Simulation summary

formula  space group  functional  remark  holes' distance to the next band at their edge [eV]
GaZnLiO3  C222, orthorhombic  a calculation of effective masses (r2SCAN on HSE06's structure, without spin-orbit coupling)  -  0.06
Sr2H2O  P-3m1, trigonal  a calculation of effective masses (r2SCAN on HSE06's structure, without spin-orbit coupling)  -  1.56
β-lithium gallate  -  a calculation of effective masses (r2SCAN on HSE06's structure, without spin-orbit coupling)  -  0.09
Zr3SnO8  P1  a calculation of effective masses (r2SCAN on HSE06's structure, without spin-orbit coupling)  -  0.30
weberite calcium pyroantimonate  -  a calculation of effective masses (r2SCAN on HSE06's structure, without spin-orbit coupling)  -  0.29
CdLi2PO3N  Pmn21, orthorhombic  a calculation of effective masses (r2SCAN on HSE06's structure, without spin-orbit coupling)  -  0.00
InMg2PN4  Pmn21, orthorhombic  a calculation of effective masses (r2SCAN on HSE06's structure, without spin-orbit coupling)  -  0.61
rutile germania  -  a calculation of effective masses (r2SCAN on HSE06's structure, without spin-orbit coupling)  -  0.82
Zn3Se2Cl2  P-4m2, tetragonal  a calculation of effective masses (r2SCAN on HSE06's structure, without spin-orbit coupling)  -  0.00
SnP2O7 (tin(IV) pyrophosphate)  P212121, orthorhombic  a calculation of effective masses (r2SCAN on HSE06's structure, without spin-orbit coupling)  -  0.04
MgSeO4 (magnesium selenate)  Cmcm, orthorhombic  a calculation of effective masses (r2SCAN on HSE06's structure, without spin-orbit coupling)  -  0.65
Ga3BN4  Cm, monoclinic  a calculation of effective masses (r2SCAN on HSE06's structure, without spin-orbit coupling)  -  0.23
AlZn2PN4  Pmn21, orthorhombic  a calculation of effective masses (r2SCAN on HSE06's structure, without spin-orbit coupling)  -  0.24
SrI2  P42/mnm  a calculation of effective masses (r2SCAN on HSE06's structure, without spin-orbit coupling)  -  0.25
CdSr2H4F2  I4/mmm, tetragonal  r²SCAN  or more  3.00